a free-standing (101) film of 4 cation layers cut from polar orthorhombic (Pca21) ZrO2, polar axis c, with 1 × (OH⁻ added on the positive face and H⁺ added on the negative face) per 37 Å² cell by r²SCAN+rVV10 (remark: not checked against measurements; sensitive to the arrangement of H; the k-mesh can miss a band edge) => electron affinity from the bulk CBM at the positive polar surface 1.97 eV, electron affinity from the bulk CBM at the negative polar surface 2.17 eV
free-standing (010) slab of polar orthorhombic (Pca21) Hf0.5Zr0.5O2 with 6 cation layers, polar axis c, Hf and Zr in alternate planes, with 1 NH3 taken up on each face per 27 Å² cell by one-shot HSE06 on r²SCAN+rVV10 orbitals and geometries (remark: not checked against measurements; sensitive to the arrangement of H; the k-mesh can miss a band edge) => χ (bulk CBM, two-surface average) 0.62 eV
unsupported (100) nanosheet comprising 4 cationic layers of m-HfO2 (P21/c), bare by one-shot HSE06 on r²SCAN+rVV10 orbitals and geometries (remark: not checked against measurements; the k-mesh can miss a band edge) => χ (bulk CBM, two-surface average) 2.92 eV